Simulation summary

crystal & case & functional & remark & result \\
\hline
a-HfO$_{2}$ (6.7 OH/nm²) & Cl atom (bonded to Ta) of intact adsorbed TaCl5, coverage = 0.84/nm2 & PBEsol ΔSCF on r²SCAN+rVV10 geometries & not checked against measurements; one small patch, and a learned potential made the glass; a bond of the surface opens & Cl 2p3/2 core-level shift vs. the mean of the 5 Cl atoms bonded to Ta in gas-phase TaCl$_{5}$ -2.29 eV \\
α-cristobalite SiO2(101) with 4.9 single silanols per nm² & reaction O-BCl(OH)* + H2O → O-B(OH)2* + HCl (co-reactant's ligand exchange; following O-H* + BCl3 → O-BCl2* + HCl and then O-BCl2* + H2O → O-BCl(OH)* + HCl; the grafted B is bonded to one O of the surface), 1.63 nm² cell & HSE06-D3(BJ)//r²SCAN+rVV10 & not checked against measurements & adsorption energy E$_{ads}$ of the reactant (negative = exothermic) -0.74 eV; reaction energy from separated reactants to separated products -0.37 eV; energy of reaction with all products still adsorbed, relative to the isolated reactants -0.84 eV; desorption energy of the gas-phase product 0.47 eV \\